DFT results

| Formula | System | Functional | Remark | Result |
|---|---|---|---|---|
| MeOH adsorbed on bare TiN(111), ending in Ti | coverage 1.08 per nm², intact | RPBE | the slab's magnetism is unchecked; at best metastable, as a reacted form is lower in r2SCAN+rVV10 | minimum O-Ti distance between adsorbate O and surface Ti 2.41 Å |
| CH₃CH(CH₃)OH adsorbed on the (131) surface of C54-phase TiSi₂ with mixed Si/Ti termination (lattice parameters a < b < c) | - | rev-vdW-DF2 | - | nearest surface Ti distance from adsorbate O 2.09 Å; internal C-C bond length of the adsorbate 1.51 Å; internal C-O bond length of the adsorbate 1.48 Å |